r2SCAN meta-GGA run on Rb2HgGeSe4 (space group I-42m) finished: formation energy = -0.84 eV per atom
r2SCAN meta-GGA run on MgHfRh4Zn2 (space group P4/mmm) finished: volume = 14.5 Å³ per atom
r2SCAN meta-GGA run on TaMo7 (space group I4/mmm) finished: resistivity from phonons at 300 K (in the basal plane) = 5.483 μΩ cm, resistivity from phonons at 300 K (along c) = 5.901 μΩ cm, electron-phonon coupling constant λ = 0.309, electrons' mean free path at 300 K = 15.26 nm
r2SCAN meta-GGA run on Pb3Hf2ZrO9 (space group P3m1) finished: volume = 14.5 Å³ per atom